4H-ZnS, -4.5% biaxial strain in the (0001) plane | PBE | ε_s: 8.7 [lab value: unstrained ZnS (phase not stated): static permittivity 8.3 (bulk value)]